Calculated properties

Task: estimate the LDA result for a (100) slab of ordered Mg<sub>0.5</sub>Cd<sub>0.5</sub>F<sub>2</sub> (Cmmm) (slab thickness = 13.9 Å).
Answer: ionization energy 8.4 eV